Computed values

## TlCsTe (R3m)
r2SCAN+rVV10 results
ρ_calc: 5.72 g/cc
formation energy with respect to competing phases: 11 meV atom⁻¹
cohesive energy of the solid: 2.66 eV/atom

## W2KO6 (P4/m)
r²SCAN results
ρ_calc: 7.18 g/cc
formation energy with respect to competing phases: -4 meV atom⁻¹
cohesive energy of the solid: 6.14 eV/atom
DOS at the Fermi level: 0.16 per eV per atom